Computed values

Li2MgSnS4 in I-4 / HSE / computed band gap: 3.71 eV
Ga in R-3m, -0.75% biaxial strain in the (0001) plane / BEEF-vdW / computed band gap: 0.00 eV; vs observed: unstrained Ga (Cmce): band gap 0 eV (a metal, no gap)
NdOAt in P4/nmm / LDA / computed band gap: 0.00 eV
body-centered cubic SF6, at 8 GPa / rev-vdW-DF2 / computed band gap: 6.09 eV
Cu3CdHfO6 in R3m / GGA-PBEsol / computed band gap: 0.00 eV
InCuTiCl6 in P312, +1.5% biaxial strain in the (0001) plane / HSE / computed band gap: 1.45 eV
Sn3PbO8 in Pm / SCAN+rVV10 / computed band gap: 0.82 eV
cubic BaPbO3 / WC / computed band gap: 0.00 eV